First-principles data

Crystal & System & Theory & Remark & Result \\
\hline
amorphous multicomponent oxide with In, Ga and Zn cations in a mole ratio of 4:1:1 & O atom (neighbours Zn at 1.94 Å (which has 3 O), In at 2.14 Å (6 O), In at 2.14 Å (6 O); 2.99 Å from the defect) at an O vacancy with one H 2.9 Å away (charge -1; as H on metal; the missing O was bonded to 3 In and 1 Zn; the metals nearest to the vacant site are In at 1.9 Å, In at 2.1 Å, Zn at 2.2 Å, In at 2.2 Å and In at 3.6 Å) & HSE06 on r²SCAN geometries & such values missed their lab check; a learned potential made the glass; it may ionize in a larger cell; metals trap two of the electrons, and in HSE06 such forms are almost never as stable as charge +1 & quadrupole coupling C_Q of ¹⁷O 3.26 MHz; field-gradient asymmetry η 0.72 \\
amorphous multicomponent oxide with In, Ga and Zn cations in a mole ratio of 3:1:1 & O atom (bonded to 3 In at 2.05 to 2.22 Å), defect-free, quenched sample 7 & DFT (r2SCAN) & such values missed their lab check; a learned potential made the glass & quadrupole coupling C_Q of ¹⁷O 6.08 MHz; field-gradient asymmetry η 0.23 \\
amorphous multicomponent oxide with In, Ga and Zn cations in a mole ratio of 5:1:6 & O atom (bonded to 2 In and 2 Zn at 2.00 to 2.35 Å), defect-free, quenched sample 5 & DFT (r2SCAN) & such values missed their lab check; a learned potential made the glass & quadrupole coupling C_Q of ¹⁷O 3.74 MHz; field-gradient asymmetry η 0.24 \\
amorphous Ga-Zn-O with Ga:Zn = 1:2 & O atom (bonded to 1 Ga and 2 Zn; 3.36 Å from the defect) at an O vacancy with one H 3.9 Å away (charge -1; as H on metal; the missing O was bonded to 4 Zn; the metals nearest to the vacant site are Zn at 1.6 Å, Zn at 1.8 Å, Zn at 1.9 Å, Zn at 2.1 Å and Zn at 2.9 Å) & LAK on r²SCAN geometries & such values missed their lab check; a learned potential made the glass; it may ionize in a larger cell; metals trap two of the electrons, and in HSE06 such forms are almost never as stable as charge +1 & quadrupole coupling C_Q of ¹⁷O 4.23 MHz \\
Ga2O3 (amorphous) & O atom (of a hydroxyl; neighbours Ga at 1.86 Å (which has 4 O), Ga at 1.95 Å (5 O); H at 1.009 Å; 1.01 Å from the defect) at an O vacancy holding two H (charge +2; as one H on metal and a hydroxyl; the missing O was bonded to 3 Ga; nearest metals Ga at 1.7 Å, Ga at 2.1 Å, Ga at 2.9 Å, Ga at 3.3 Å and Ga at 3.4 Å) & LAK on r²SCAN geometries & such values missed their lab check; a learned potential made the glass & quadrupole coupling C_Q of ¹⁷O 5.24 MHz; field-gradient asymmetry η 0.63 \\
amorphous In-Ga-O with In:Ga = 1:2 & O atom (bonded to 2 In and 1 Ga; 3.79 Å from the defect) at an O vacancy holding one H (charge -1; as H on metal; the missing O was bonded to 2 In and 2 Ga; nearest metals In at 1.8 Å, Ga at 2.0 Å, In at 2.1 Å, Ga at 2.5 Å and Ga at 3.7 Å) & LAK on r²SCAN geometries & such values missed their lab check; a learned potential made the glass; metals trap two of the electrons, and in HSE06 such forms are almost never as stable as charge +1 & quadrupole coupling C_Q of ¹⁷O 5.62 MHz \\
amorphous Ga-Zn oxide (Ga:Zn = 5:1) & O atom (bonded to 3 Ga at 1.83 to 1.89 Å) (the lower in coupling of 2 such), defect-free, quenched sample 6 & DFT (r2SCAN) & such values missed their lab check; a learned potential made the glass & quadrupole coupling C_Q of ¹⁷O 5.78 MHz; field-gradient asymmetry η 0.40 \\
amorphous In-Zn-O with In:Zn = 2:1 & O atom (neighbours Zn at 1.90 Å (which has 4 O), In at 2.07 Å (4 O), In at 2.10 Å (6 O); 3.11 Å from the defect) at an O vacancy holding two H (charge 0; as two H on metals; the missing O was bonded to 3 In and 1 Zn; nearest metals In at 2.0 Å, In at 2.1 Å, In at 2.4 Å, Zn at 2.7 Å and In at 3.3 Å) & DFT (r2SCAN) & such values missed their lab check; a learned potential made the glass & quadrupole coupling C_Q of ¹⁷O 4.39 MHz; field-gradient asymmetry η 0.65 \\
amorphous In-Zn oxide (In:Zn = 1:3) & O atom (bonded to 1 In and 3 Zn; 3.98 Å from the defect) at interstitial H (charge -1; as a hydroxyl; nearest metals Zn at 2.5 Å, Zn at 2.6 Å, Zn at 2.7 Å, Zn at 2.7 Å and In at 2.9 Å) & LAK on r²SCAN geometries & such values missed their lab check; a learned potential made the glass; it may ionize in a larger cell; metals trap two of the electrons, and in HSE06 such forms are almost never as stable as charge +1; includes a lasting rearrangement of the glass & quadrupole coupling C_Q of ¹⁷O -1.95 MHz \\
amorphous In-Zn-O with In:Zn = 1:2 & O atom (bonded to 2 In and 2 Zn; 3.14 Å from the defect) at an O vacancy holding one H (charge -1; as H on metal; the missing O was bonded to 1 In and 3 Zn; nearest metals Zn at 1.9 Å, Zn at 2.1 Å, In at 2.3 Å, Zn at 2.4 Å and Zn at 2.8 Å) & DFT (r2SCAN) & such values missed their lab check; a learned potential made the glass; it may ionize in a larger cell; metals trap two of the electrons, and in HSE06 such forms are almost never as stable as charge +1 & quadrupole coupling C_Q of ¹⁷O 2.42 MHz; field-gradient asymmetry η 0.20 \\
amorphous multicomponent oxide with In, Ga and Zn cations in a mole ratio of 1:3:6 & O atom (bonded to 4 Zn; 3.50 Å from the defect) at interstitial H (charge +1; as a hydroxyl; nearest metals Ga at 2.4 Å, Ga at 2.5 Å, Zn at 2.8 Å, In at 3.4 Å and Zn at 3.5 Å) & DFT (r2SCAN) & such values missed their lab check; a learned potential made the glass & quadrupole coupling C_Q of ¹⁷O 1.27 MHz; field-gradient asymmetry η 0.47 \\
amorphous In-Zn-O with In:Zn = 1:1 & O atom (bonded to 3 In and 1 Zn; 3.69 Å from the defect) at interstitial H (charge -1; as a hydroxyl; nearest metals Zn at 2.5 Å, In at 2.6 Å, In at 2.8 Å, Zn at 2.8 Å and In at 3.5 Å) & HSE06 on r²SCAN geometries & such values missed their lab check; a learned potential made the glass; it may ionize in a larger cell; metals trap two of the electrons, and in HSE06 such forms are almost never as stable as charge +1; includes a lasting rearrangement of the glass & quadrupole coupling C_Q of ¹⁷O 3.09 MHz \\